Computed values

With r2SCAN+SOC, we obtain for the (100) surface of La2PtPd2 intermetallic (Immm, orthorhombic) (d_slab = 12.4 Å) a work function φ of 3.16 eV.

With r2SCAN+SOC, we obtain for a neutral Pb vacancy (V_{Pb}) in lead tin selenide PbSnSe2 (P-1, triclinic) (32-atom supercell, elemental reference states) (remark: doubtful: it includes the strain energy of another functional's geometry) a formation energy E_f of 1.01 eV.

Calculations on a neutral S vacancy (V_{S}) (next to 1 Pt and 2 Sn) in Pt3SnS3Se5 (Pm, monoclinic) (24-site supercell) with B1WC yield a calculated widest DOS gap near the Fermi level EF of 1.008 eV and a calculated energy of the lowest unoccupied state relative to the highest occupied state of 1.008 eV.

Calculations on a neutral Sc-on-In antisite (Sc_{In}) in scandium indium nitride Sc2InN3 (Pmmm, orthorhombic) (48-site supercell) with DD-PBE0 yield a calculated widest DOS gap near the Fermi level EF of 1.556 eV and a calculated energy of the lowest unoccupied state relative to the highest occupied state of 1.556 eV.

With r2SCAN-L, we obtain for Mn3V3Si2 (Pn-3m) (remark: doubtful: it includes the strain energy of another functional's geometry) a mixing enthalpy with respect to Fm-3m Mn3Si and Fm-3m V3Si of 35.34 meV atom⁻¹.

With r2SCAN+rVV10, we obtain for the Cu2AsSe2S (010) surface (Cmc2_1, orthorhombic) (d_slab = 3.7 Å) (remark: doubtful) an electronic density of states near the Fermi level (within about 0.2 eV) of 0.471 states/eV per atom.

With LDA, we obtain for a Sb dopant on a S site (Sb_{S}) in β-gallium(II) sulfide (P6_3/mmc, hexagonal) (substitution level 1/16) (remark: doubtful) a total spin magnetic moment of the cell of 0.345 μ_B and a largest atomic spin magnetic moment of 0.078 μ_B.

With HISS, we obtain for the (11-20) surface of strontium nickel fluoride SrNiF6 (R-3m, rhombohedral) (d_slab = 3.6 Å) an ionization potential (IP) of 11.65 eV.

Calculations on ordered Hg0.6Zn0.4Te (Cm, monoclinic) with r2SCAN0 yield a calculated widest DOS gap near the Fermi level EF of 1.462 eV and a calculated energy of the lowest unoccupied state relative to the highest occupied state of 1.462 eV.

With r²SCAN, we obtain for the (110) surface of Zr2Pt3Si4 (Cmce) (5.1 Å film) a specific surface energy of 1.51 J/m^2.

Calculations on a Ta dopant on a Hf site (Ta_{Hf}) (site 3 of 4) in ordered HfS0.25Se1.75 (Pm, monoclinic) (substitution level 1/8) with GAM yield a calculated energy of the lowest unoccupied state relative to the highest occupied state of 0.000 eV.

Calculations on a Sn dopant on a Pt site (Sn_{Pt}) in CoPt3 intermetallic (Pm-3m, cubic) (substitution level 1/24) with BEEF-vdW (remark: doubtful) yield a total spin magnetic moment of the cell of 22.23 μ_B.